{"formula": "Au/o-Hf0.5Zr0.5O2/Au stack in short circuit ((001)-oriented Pca2_1 film, (110)-oriented metal)", "case": "8 cation planes thick, ordered alloy, fcc Au strained to fit the film, abrupt single-domain model, polarization counted from cubic fluorite", "xc": "TASK on r2SCAN+rVV10 geometries", "remark": "the same calculation in r2SCAN+rVV10 missed its lab check; the electrode is strained by up to 6.0%; an electrode reconstructed; includes any change in the interface's bonding", "electron barrier with polarization pointing away from the electrode minus that with it pointing toward the electrode [eV]": -0.07}
{"formula": "hexagonal wurtzite Al0.67Sc0.33N(0001) slab between the Ti-terminated (111) surfaces of two TiN electrodes shorted together", "case": "8 cation planes thick, ordered alloy with zigzag chains of the rarer cation, rock-salt TiN strained to fit the film, abrupt single-domain model, with Ta in place of the metal of the electrode's first plane at its top interface, at the top electrode", "xc": "RPBE on r2SCAN+rVV10 geometries", "remark": "the same calculation in r2SCAN+rVV10 missed its lab check; the electrode is strained by up to 5.6%; an electrode reconstructed; includes any change in the interface's bonding", "electron barrier with polarization pointing away from the electrode minus that with it pointing toward the electrode [eV]": -0.83}
{"formula": "Mo/o-Hf0.5Zr0.5O2/Mo stack in short circuit ((001)-oriented Pca2_1 film, (110)-oriented metal)", "case": "8 cation planes thick, ordered alloy, bcc Mo strained to fit the film, abrupt single-domain model, polarization counted from cubic fluorite, with La in place of all the outermost cations and 1/2 O removed for each outermost cation at its top interface, at the bottom electrode", "xc": "r2SCAN+rVV10", "remark": "this method missed its lab check; includes any change in the interface's bonding", "electron barrier with polarization pointing away from the electrode minus that with it pointing toward the electrode [eV]": 0.08, "effective screening length of the metal–ferroelectric interface [Å]": 0.007}
{"formula": "shorted capacitor of wurtzite Al0.67Sc0.33N (0001) between a molybdenum (110) bottom electrode and an aluminum (111) top electrode", "case": "8 cation planes thick, ordered alloy with zigzag chains of the rarer cation, bcc Mo and fcc Al strained to fit the film, abrupt single-domain model, at the bottom electrode", "xc": "r2SCAN+rVV10", "remark": "this method missed its lab check; an electrode reconstructed; includes any change in the interface's bonding", "electron barrier with polarization pointing away from the electrode minus that with it pointing toward the electrode [eV]": -0.44, "effective screening length of the metal–ferroelectric interface [Å]": -0.018}
{"formula": "ferroelectric o-phase (Pca21) HfO2 (001) layer between two grounded Ti-terminated TiN (111) contacts", "case": "8 cation planes thick, rock-salt TiN strained to fit the film, abrupt single-domain model, polarization counted from cubic fluorite, with 1/2 F added for each outermost cation at its top interface, at the bottom electrode", "xc": "RPBE on r2SCAN+rVV10 geometries", "remark": "the same calculation in r2SCAN+rVV10 missed its lab check; includes any change in the interface's bonding", "electron barrier with polarization pointing away from the electrode minus that with it pointing toward the electrode [eV]": -0.20}
{"formula": "hexagonal wurtzite Ga0.67Sc0.33N(0001) slab between the Ta-terminated (111) surfaces of two TaC electrodes shorted together", "case": "8 cation planes thick, ordered alloy with zigzag chains of the rarer cation, rock-salt TaC strained to fit the film, abrupt single-domain model", "xc": "PBEsol with a finer k-mesh on r2SCAN+rVV10 geometries", "remark": "the same calculation in r2SCAN+rVV10 missed its lab check; a band edge may be pinned at the Fermi level; includes any change in the interface's bonding", "electron barrier with polarization pointing away from the electrode minus that with it pointing toward the electrode [eV]": 0.79}
{"formula": "a shorted capacitor of polar (Pca21) Hf0.5Zr0.5O2 (001) between Si-ended CoSi2(001) electrodes", "case": "8 cation planes thick, ordered alloy, fluorite-type CoSi2 strained to fit the film, abrupt single-domain model, polarization counted from cubic fluorite, with 1 O added for each outermost cation at its top interface, at the bottom electrode", "xc": "RPBE on r2SCAN+rVV10 geometries", "remark": "the same calculation in r2SCAN+rVV10 missed its lab check; the electrode is strained by up to 5.1%; an electrode reconstructed; includes any change in the interface's bonding", "electron barrier with polarization pointing away from the electrode minus that with it pointing toward the electrode [eV]": -0.03}
{"formula": "short-circuited LaNiO3/PbZr0.5Ti0.5O3/LaNiO3 (001) capacitor with a tetragonal P4mm film and LaO-terminated electrodes", "case": "17 cation planes thick, ending in (Zr,Ti)O2, ordered alloy, cubic perovskite LaNiO3 strained to fit the film, abrupt single-domain model", "xc": "spin-polarized r2SCAN+rVV10 on geometries relaxed without spin", "remark": "the same calculation in r2SCAN+rVV10 missed its lab check; the electrode is strained by up to 5.1%; sensitive to spin; carriers spilled into the film in r2SCAN+rVV10, so barriers and fields reflect a pinned band edge, not the interface; includes any change in the interface's bonding", "electron barrier with polarization pointing away from the electrode minus that with it pointing toward the electrode [eV]": 1.96}
{"formula": "a shorted capacitor of polar (Pca21) ZrO2 (001) between Ti-ended TiN(111) electrodes", "case": "8 cation planes thick, rock-salt TiN strained to fit the film, abrupt single-domain model, polarization counted from cubic fluorite, with 1/2 N added for each outermost cation at its top interface, at the top electrode", "xc": "RPBE on r2SCAN+rVV10 geometries", "remark": "the same calculation in r2SCAN+rVV10 missed its lab check; a band edge is near the Fermi level in r2SCAN+rVV10, so carriers may spill into the film; electrons in the film probably pin an interface's barrier; includes any change in the interface's bonding", "electron barrier with polarization pointing away from the electrode minus that with it pointing toward the electrode [eV]": 0.38}
{"formula": "RuAl(110)/FE-Hf0.5Zr0.5O2(001) (Pca2_1)/RuAl(110) junction at zero bias (short circuit)", "case": "8 cation planes thick, ordered alloy, CsCl-type RuAl strained to fit the film, abrupt single-domain model, polarization counted from cubic fluorite, with 1/2 O removed for each outermost cation at its top interface, at the bottom electrode", "xc": "TASK on r2SCAN+rVV10 geometries", "remark": "the same calculation in r2SCAN+rVV10 missed its lab check; includes any change in the interface's bonding", "electron barrier with polarization pointing away from the electrode minus that with it pointing toward the electrode [eV]": -0.11}
{"formula": "ferroelectric o-phase (Pca21) HfO2 (001) layer between two grounded C-terminated TiC (111) contacts", "case": "8 cation planes thick, rock-salt TiC strained to fit the film, single domain, polarization counted from cubic fluorite", "xc": "RPBE on r2SCAN+rVV10 geometries", "remark": "the same calculation in r2SCAN+rVV10 missed its lab check; an electrode reconstructed; an interface reacted; includes any change in the interface's bonding", "electron barrier with polarization pointing away from the electrode minus that with it pointing toward the electrode [eV]": -1.15}
{"formula": "Pd/o-HfO2/Pd stack in short circuit ((001)-oriented Pca2_1 film, (111)-oriented metal)", "case": "8 cation planes thick, fcc Pd strained to fit the film, abrupt single-domain model, polarization counted from cubic fluorite", "xc": "PBEsol with a finer k-mesh on r2SCAN+rVV10 geometries", "remark": "the same calculation in r2SCAN+rVV10 missed its lab check; the electrode is strained by up to 5.3%; an electrode reconstructed; includes any change in the interface's bonding", "electron barrier with polarization pointing away from the electrode minus that with it pointing toward the electrode [eV]": -0.70}